Q: What does DFT-PBEsol give for a (10-11)-cut slab of PtRh (about 9 Å thick ({533} on the underlying cubic axes), with Ni for the outermost Pt)?
A: The electronic density of states near the Fermi level (within about 0.2 eV) is 1.810 states/eV per atom, the spin polarization around the Fermi energy is -3.01 % and the maximum local spin moment is 0.652 μ_B.